compound, system, method, remark, result
"O-covered Mo(110) (0.50 ML, threefold sites, 2×1)", "C atom (in C11H19O2; bonded to 4 C; one of 2 alike) of reacted 2,2,6,6-tetramethyl-3,5-heptanedione (enol) (split into C11H19O2 (on Mo) and H (on O)), areal coverage of 0.55 per square nanometer", RPBE ΔSCF on r2SCAN+rVV10 geometries, not checked against measurements; other products may be lower, "core-level C 1s binding-energy shift (relative to C bonded to 4 C in gaseous Hthd, a mean over 2 such atoms, after adding the adsorbate-free surface's work function) -0.38 eV"
pristine NiSi(010) in the Pnma setting with b as the smallest lattice parameter, "C atom (in C3H10NSi; bonded to 3 H and Si; one of 3 alike) of reacted SiMe3(NHSiMe3) (split into C3H9Si (on Si) and C3H10NSi (on Si)), areal coverage of 0.44 per square nanometer", PBEsol ΔSCF on r2SCAN+rVV10 geometries, "not checked against measurements; the thin slab distorts; the surface is metastable, as it has a lower form; other products may be lower; a charge-transfer final state, so the main line may lie higher", "core-level C 1s binding-energy shift (relative to C bonded to 3 H and Si in gaseous SiMe3(NHSiMe3), after adding the adsorbate-free surface's work function) -0.57 eV"
hydroxylated (111) surface of bixbyite-type In2O3 with a bridging OH coverage of 3.4 nm⁻², "C atom (in C12H33HfN4; bonded to 3 H and N; C-N 1.46 Å; one of 3 alike) of reacted Hf(NEtMe)4 (turned into C12H33HfN4 (with H from the slab, on O)), areal coverage of 0.56 per square nanometer", PBEsol ΔSCF on r2SCAN+rVV10 geometries, not checked against measurements; other products may be lower, "C 1s binding-energy shift relative to gas-phase Hf(NEtMe)4 (C bonded to 3 H and N), averaged over 4 atoms of this kind -0.83 eV"
bare m-ZrO2(-111) surface, "C atom (bonded to 3 H and Si; one of 3 alike) of intact adsorbed SiMe3(NMe2), areal coverage of 0.75 per square nanometer", PBEsol ΔSCF on r2SCAN+rVV10 geometries, not checked against measurements, binding-energy offset of the C 1s XPS peak from that of C bonded to 3 H and one Si in gas-phase N-(trimethylsilyl)dimethylamine 0.12 eV